Simulation summary

Compound, Symmetry, Theory, Result
monoclinic LuAsP4, P2_1/m, r2SCAN, average Bader volume of Lu 15.4 Å³; average Bader volume of As 24.4 Å³; average Bader volume of P 20.5 Å³
monoclinic Mg8PtAu2, C2/m, r2SCAN, imaginary part of the interband dielectric function at 3 eV 6.1; imaginary part of the interband dielectric function at 5 eV 2.6
monoclinic Sc8Fe2Ga, C2/m, r2SCAN, principal EFG component V_zz at the Fe site 2.59 ×10²¹ V/m²; asymmetry parameter of the electric field gradient at Fe 0.37; principal EFG component V_zz at the Ga site 4.91 ×10²¹ V/m²; asymmetry parameter of the electric field gradient at Ga 0.32; absolute value of the nuclear quadrupole coupling constant of gallium 20.3 MHz; Ga NQR frequency ν_NQR (highest line) 10.3 MHz
tetragonal KNaTl2Br8, I-4, r2SCAN with spin–orbit coupling, spin splitting ΔE_VB 0.00 meV; spin splitting Δ_CB 0.00 meV
orthorhombic CaLaAuSi3, Fmmm, r2SCAN, enthalpy of formation -0.76 eV per atom
monoclinic CsAuPuTe3, P2_1/m, r2SCAN+rVV10, enthalpy of formation -1.02 eV per atom
trigonal MgSnF6 (magnesium hexafluorostannate), P312, HSE06, computed E_g^dir 7.72 eV; computed band gap in the presence of spin-orbit coupling 7.59 eV; computed lowest direct bandgap including spin-orbit interaction 7.71 eV
trigonal Y2GeBr2, P-3m1, r2SCAN+rVV10, NN Y–Ge separation 2.86 Å; NN Y–Br separation 2.95 Å
hexagonal Zr6AuTe2, P-62m, r2SCAN, unscreened free-electron (Drude) plasma energy 2.51 eV; lowest bare plasma energy over all polarisations 1.15 eV; ħω of the lowest plasmon 17.04 eV; fraction of incident sunlight absorbed by an opaque specimen 43 %; visible transmittance T_vis at a film thickness of 10 nm 23 %; bandwidth of hyperbolic dispersion 0.00 eV
trigonal BaSn2Te3, P-3m1, r2SCAN+rVV10, Pugh's ductility index (B/G) 1.71; speed of longitudinal sound waves 3.50 km s⁻¹; transverse elastic wave velocity v_t 2.01 km s⁻¹; average acoustic velocity 2.23 km s⁻¹; Debye temperature θ_D 202 K; amorphous limit of the lattice thermal conductivity 0.39 W/m-K
monoclinic La4SiBiTe2, P2/m, r2SCAN+rVV10, atomic volume 33.8 Å³/atom
monoclinic Co2(OH)3Cl (cobalt hydroxychloride), C2/m, r2SCAN+U, number of 3p electrons per chlorine atom in filled states 5.6; band center ε_3p − E_VBM of occupied Cl states -3.15 eV
Ba2Pt6InGa, R-3m, r2SCAN, Ba-5d N(E_F) per eV per Ba atom 0.13; Pt-5d N(E_F) per eV per Pt atom 0.16; In-5s N(E_F) per eV per In atom 0.015; In-5p N(E_F) per eV per In atom 0.13; Ga-4s N(E_F) per eV per Ga atom 0.010; Ga-4p N(E_F) per eV per Ga atom 0.21
monoclinic K3RuCl6, P2_1/c, r2SCAN+rVV10, distance to the convex hull 23 meV atom⁻¹; energy of cohesion 3.44 eV per atom; density ρ 2.65 g/cm3
tetragonal CrPt9Al2, P4/mmm, r2SCAN, logarithmic derivative of the magnetic moment with respect to volume 0.86; bulk modulus 243 GPa
monoclinic C18H12CoN2S2, P2_1/c, r2SCAN+rVV10, number of 2p electrons per nitrogen atom in filled states 3.3; band center ε_2p − E_VBM of occupied N states -5.71 eV; number of 1s electrons per hydrogen atom in filled states 0.6; band center ε_1s − E_VBM of occupied H states -7.12 eV; number of 3d electrons per cobalt atom in filled states 7.4; band center ε_3d − E_VBM of occupied Co states -2.39 eV
orthorhombic Ca2IrZn, Amm2, r2SCAN, enthalpy of formation -0.38 eV per atom
rhombohedral CuHf4N3, R-3m, r2SCAN, N(E_F) including spin-orbit coupling 0.25 per eV per atom; E_coh with spin-orbit coupling 6.71 eV per atom
tetragonal TiVGa2, P4/mmm, r2SCAN, C11 172 GPa; C12 103 GPa; C13 85.3 GPa; C33 208 GPa; C44 119 GPa; C66 101 GPa
monoclinic La3O3(PO4), C2/m, r2SCAN shifted to the HSE06 gap, "b-axis refractive index at 589 nm 1.83; index of refraction at 589 nm along a principal axis tilted 45° from a 1.87; refractive index (589 nm, 26° from c) 1.87"
BaLa5Se8, I-4, r2SCAN+rVV10, computed energy gap 0.00 eV
triclinic C12H11BrO4S, P-1, r2SCAN+rVV10, distance to the convex hull 268 meV atom⁻¹; energy of cohesion 4.86 eV per atom; density ρ 1.82 g/cm3
monoclinic Ba8Sn2Bi, C2/m, r2SCAN, NN Ba–Bi separation 3.53 Å; NN Ba–Sn separation 3.58 Å
Sc3Ni4, R-3, r2SCAN, NN Sc–Ni separation 2.55 Å; smallest nickel–nickel separation d_min 2.59 Å
orthorhombic Sr2InAlTe5, Cmc2_1, HSE06, computed E_g^dir 1.41 eV; computed band gap in the presence of spin-orbit coupling 1.05 eV; computed lowest direct bandgap including spin-orbit interaction 1.21 eV
orthorhombic Cu2AgAu8, Cmmm, r2SCAN, average Bader volume of Cu 10.9 Å³; average Bader volume of Ag 14.8 Å³; average Bader volume of Au 18.9 Å³
orthorhombic Ti4PtN2, Cmcm, r2SCAN, unscreened free-electron (Drude) plasma energy 3.59 eV; lowest bare plasma energy over all polarisations 2.32 eV; ħω of the lowest plasmon 11.63 eV; plasmonic quality factor −ε_1/ε_2 at 633 nm 0.11; fraction of incident sunlight absorbed by an opaque specimen 42 %; visible transmittance T_vis at a film thickness of 10 nm 27 %
triclinic CrNi4Pt7, P-1, r2SCAN, number of 3d electrons per chromium atom in filled states 4.9; E_F-referenced center of mass of the occupied Cr 3d partial DOS -2.34 eV; number of 3d electrons per nickel atom in filled states 8.7; E_F-referenced center of mass of the occupied Ni 3d partial DOS -2.09 eV; number of 5d electrons per platinum atom in filled states 9.0; E_F-referenced center of mass of the occupied Pt 5d partial DOS -3.70 eV
Ta2ZnAl3, P63/mmc, r2SCAN, N(E_F) including spin-orbit coupling 0.32 per eV per atom; E_coh with spin-orbit coupling 4.86 eV per atom
rhombohedral Y2AgF7, R-3m, HSE06, computed energy gap 4.70 eV
hexagonal ScSe (scandium monoselenide), P-6m2, r2SCAN, local magnetic moment on Sc 0.46 μ_B
monoclinic NiMn4O8, C2/m, r2SCAN+U, compression modulus 99 GPa